{"compound": "Ga3AlP4", "space_group": "P-43m", "system": "Ge on Ga's site, an ordered alloy", "method": "DFT-r2SCAN", "Bader charge of the Ge atom (defect charge +1) [e]": 0.79, "Bader charge of the Ge atom (defect charge 0) [e]": 0.70}